First-principles data

The reaction O-[C10H23Si]* + MoCl5 → O-MoCl4* + [C10H23Si]Cl at a full inhibitor layer of (dimethylamino)dimethyl(octyl)silane (bound by SiMe2(nOct)(NMe2) + H* → SiC10H23* + C2H7N; 2.7 per nm²), less one molecule per cell, on non-crystalline Al2O3 with 7.2 surface OH groups per square nanometer (1.11 nm² cell) was studied in rev-vdW-DF2//r2SCAN+rVV10 (remark: not checked against measurements; energies may be too low, as the slab itself rearranged; one patch of a glass that a learned potential made; the separated products may be too high; the slab has a lower form), where its reaction energy between isolated reactants and isolated products equals -0.35 eV.
breakdown of Co(PF3)2 already adsorbed on cobalt (0001) into Co(PF3)* and PF3* was studied in optB88-vdW//rev-vdW-DF2 (remark: this method puts whole depositions too far uphill; a bond is so stretched that an adsorbate may be little more than its pieces; a ligand is bound by another atom than usual), where its energy change of the surface reaction, each species adsorbed on its own equals -0.10 eV.
Within RPBE//rev-vdW-DF2, B–O bond scission of BO* to B* + O* over the Co/Si termination of CoSi(100) (remark: not checked against measurements) is found to have an energy change of the surface reaction, each species adsorbed on its own of 1.56 eV.
Within HSE06-D3(BJ)//r2SCAN+rVV10, the reaction O-H* + InMe3 → O-InMe2* + CH4 (InMe3 = trimethylindium) on amorphous HfO2 with 6.7 OH per nm² (1.19 nm² cell) (remark: not checked against measurements; one patch of a glass that a learned potential made) is found to have a reaction energy with the products still adsorbed, referenced to the separated reactants of -2.04 eV, a reaction energy between isolated reactants and isolated products of -1.91 eV and a gaseous product desorption energy of 0.13 eV.
Within RPBE//rev-vdW-DF2, Al(CH3CH(CH2)CH3)Br2* → AlBr2* + CH3CH(CH2)CH3* over the Al/Sc-terminated Al3Sc (111) surface (remark: this method puts whole depositions too far uphill) is found to have an energy change of the surface reaction, each species adsorbed on its own of 0.32 eV.
Within optB88-vdW//rev-vdW-DF2, the dissociation of adsorbed AlH2 into adsorbed AlH and H on the Al/Rh-terminated RhAl(110) surface (remark: this method puts whole depositions too far uphill) is found to have an energy change of the surface reaction, each species adsorbed on its own of -0.05 eV.
The reaction Si-N + HCl → Si-Cl + H-N of one molecule with one Si-N bond in a-SiOCN (11 at.% H, Si40O40N18C10H14 supercell) (at one 1.75 Å bond picked for a low product, with the attacked Si bonded to 2 O and 2 N, and the leaving N to 3 Si at angles of 125° and 126° to the bond) was studied in PBE0-D3(BJ) on r2SCAN+rVV10 geometries (remark: the same calculation in r2SCAN+rVV10 missed its lab check on reaction energies; the glass is a bond-switching model), where its E(product) − E(empty glass) − E(free molecule) equals -1.12 eV.
Within optB88-vdW//rev-vdW-DF2, CH3CHCH2(a) → CH2CHCH2(a) + H(a) on the Mo(110) facet (remark: not checked against measurements) is found to have an energy change of the surface reaction, each species adsorbed on its own of -0.61 eV.
Within r2SCAN+rVV10, the reaction Si-H* + SiMe3(NMe2) → Si-SiMe3* + HNMe2 (SiMe3(NMe2) = (dimethylamino)trimethylsilane) on dimerized Si(100)-(2×1) slab bearing one NH2 per dimer along one side of the row and one H per dimer along the other (1.18 nm² cell) (remark: not checked against measurements) is found to have a reaction energy with the products still adsorbed, referenced to the separated reactants of -0.28 eV, a reaction energy between isolated reactants and isolated products of 0.09 eV and a gaseous product desorption energy of 0.37 eV.
Within optB88-vdW//rev-vdW-DF2, the fragmentation of adsorbed SiCl3N(CH3)2 into N(CH3)2 and SiCl3 adspecies on Si-terminated TaSi2(10-12) (remark: not checked against measurements) is found to have an energy change of the surface reaction, each species adsorbed on its own of -0.77 eV.
Within optB88-vdW//rev-vdW-DF2, NH2NH(a) → NHNH(a) + H(a) on the Ru(10-11) facet (remark: not checked against measurements) is found to have an energy change of the surface reaction, each species adsorbed on its own of -0.64 eV.
Within r2SCAN+rVV10//rev-vdW-DF2, SiCl3CH3* dissociation to SiCl2CH3* + Cl* over the Ru/Si-terminated CsCl-type RuSi(110) slab (remark: not checked against measurements) is found to have an energy change of the surface reaction, each species adsorbed on its own of -0.75 eV.
Within rev-vdW-DF2, loss of a C atom from CCHCH(C)O* to the Ir(111) surface, leaving CCHCHO* + C* (remark: not checked against measurements) is found to have an energy change of the surface reaction, each species adsorbed on its own of -0.81 eV.
Within r2SCAN+rVV10, the reaction O-H* + HfCp(NMe2)3 → O-Hf(C5H5)(NMe2)2* + HNMe2 (first ligand exchange) on hydroxylated monoclinic ZrO2(001), with 7.5 bridging OH per nm² (1.07 nm² cell) (remark: not checked against measurements) is found to have a reaction energy with reactants and products at infinite separation of -1.86 eV, an E(separated products) − E(separated reactants) at the best site found of -2.31 eV and a net energy change for adsorption plus surface reaction, starting from separated reactants and excluding product desorption of -1.63 eV.
The reaction Ru(C6H6)(chd) → C12H13Ru* + H* (by C-H scission; Ru(C6H6)(chd) = (benzene)(1,3-cyclohexadiene)ruthenium) on a-MoO3 with 4.1 OH/nm² (Mo native oxide model) (1.46 nm² cell) was studied in r2SCAN+rVV10 (remark: not checked against measurements; one patch of a glass that a learned potential made), where its reaction energy with the products still adsorbed, referenced to the separated reactants equals -1.16 eV.
PF3* dissociation to PF2* + F* on Si-terminated IrSi(011) (cell axes ordered b < a < c) was studied in RPBE//rev-vdW-DF2 (remark: not checked against measurements), where its energy change of the surface reaction, each species adsorbed on its own equals -1.17 eV.
the reaction Pt(CH3)2* + H* → Pt(CH3)* + CH4* on the Pt(111) surface was studied in RPBE//rev-vdW-DF2 (remark: this method puts whole depositions too far uphill), where its energy change of the surface reaction, each species adsorbed on its own equals -0.15 eV.
Within RPBE//r2SCAN+rVV10, the reaction SiH2(g) → SiH2* (addition to dangling bonds; the Si atom bridges the two sites) at two bonded surface atoms (bare Ge and bare Ge) on otherwise H-covered Si(110) (1.25 nm² cell) (remark: not checked against measurements; a structure isn't fully relaxed) is found to have an overall reaction energy, from the separated reactants to the product of -2.12 eV.
the reaction SiH* → H* + Si* on Si-terminated ZrSi2(021) (axes c < a < b) was studied in optB88-vdW//rev-vdW-DF2 (remark: not checked against measurements), where its energy change of the surface reaction, each species adsorbed on its own equals -0.22 eV.
the reaction SiCl2OH* → SiCl2* + OH* on Mo/Si-terminated tetragonal MoSi2(110) was studied in optB88-vdW//rev-vdW-DF2 (remark: not checked against measurements), where its energy change of the surface reaction, each species adsorbed on its own equals 0.54 eV.
breakdown of CHNH already adsorbed on tungsten (110) into CH* and NH* was studied in rev-vdW-DF2 (remark: not checked against measurements), where its energy change of the surface reaction, each species adsorbed on its own equals -1.36 eV.
the reaction chd* → cyclo[CH2CHCHCHCHCH]* + H* on Si-terminated TiSi(210) (axes b < c < a) (chd: 1,3-cyclohexadiene) was studied in rev-vdW-DF2 (remark: not checked against measurements), where its energy change of the surface reaction, each species adsorbed on its own equals 0.32 eV.
Within HSE06-D3(BJ)//r2SCAN+rVV10, the reaction [C4H11O3Si]* + Ru(tmm)(CO)3 → [C4H11O3Si]Ru(tmm)(CO)2* + CO (Ru(tmm)(CO)3 = tricarbonyl(trimethylenemethane)ruthenium) at a full inhibitor layer of butyltrihydroxysilane (bound by Si(nBu)(OH)3 → SiC4H11O3* + H*; 2.8 per nm²), less one molecule per cell, on methylated amorphous SiO2 with 2.8 Si-CH3/nm² and 1.4 OH/nm² (model of SiOCH) (1.45 nm² cell) (remark: not checked against measurements; one patch of a glass that a learned potential made; the slab may have a lower form) is found to have a reaction energy with the products still adsorbed, referenced to the separated reactants of 0.71 eV and a reaction energy between isolated reactants and isolated products of 0.85 eV.
Within r2SCAN+rVV10//rev-vdW-DF2, the dissociation of CH3N* into CH2N* and H* on N-terminated ε-TaN(10-11) (remark: not checked against measurements) is found to have an energy change of the surface reaction, each species adsorbed on its own of -0.63 eV.
Within RPBE//rev-vdW-DF2, NO* → N* + O* on Si-terminated TiSi2(111) in the C54 structure (remark: not checked against measurements) is found to have an energy change of the surface reaction, each species adsorbed on its own of -3.04 eV.
Within optB88-vdW//rev-vdW-DF2, loss of a C atom from CCO* to the Rh(211) surface, leaving CO* + C* (remark: not checked against measurements) is found to have an energy change of the surface reaction, each species adsorbed on its own of -0.93 eV.
The etch step (*N)3SiF + CHF3(g) → (*N)2SiF2 + *N(CHF2) (CHF3 breaking the Si-N back bond) on amorphous Si3N4 with 4.3 F and 4.3 NH per nm² (at the Si that starts bonded to F at 1.58, N at 1.73, N at 1.77 and N at 1.80 Å, whose 1.73 Å bond breaks, 1.16 nm² cell) was studied in HSE06-D3(BJ)//r2SCAN+rVV10 (remark: not checked against measurements; its edge-sharing tetrahedra may be unusually reactive; one patch of a glass that a learned potential made; one site of one small amorphous model; the surface is metastable, as it has a lower form), where its energy of the product state with respect to the non-interacting reactants equals 0.88 eV.
Within optB88-vdW//rev-vdW-DF2, the dissociation step MoN(CO)2(ad) → MoN(CO)(ad) + CO(ad) on β-Mo2N(001) with mixed Mo/N termination (remark: this method puts whole depositions too far uphill) is found to have an energy change of the surface reaction, each species adsorbed on its own of 0.23 eV.
Within r2SCAN+rVV10//rev-vdW-DF2, H2O2(a) → OOH(a) + H(a) on the Cu(111) facet (remark: not checked against measurements) is found to have an energy change of the surface reaction, each species adsorbed on its own of -0.37 eV.
the reaction CH3CH(CH2)NC(CH2)N* → CH3C(CH2)NC(CH2)N* + H* on Ni/Si-terminated NiSi(111) was studied in optB88-vdW//rev-vdW-DF2 (remark: not checked against measurements), where its energy change of the surface reaction, each species adsorbed on its own equals 0.03 eV.
the reaction CH2N* → HCN* + H* on Si-terminated tetragonal WSi2(112) was studied in RPBE//rev-vdW-DF2 (remark: not checked against measurements; the surface itself rearranges), where its energy change of the surface reaction, each species adsorbed on its own equals 0.27 eV.
the dissociation step Si3H8(a) → SiH3SiH2(a) + SiH3(a) on the Si-terminated CoSi2(111) slab with extra Si preadsorbed at an areal density of 16.1 nm⁻² (1.12 nm² cell) was studied in optB88-vdW//rev-vdW-DF2 (remark: not checked against measurements), where its energy change of the surface reaction, each species adsorbed on its own equals -1.15 eV.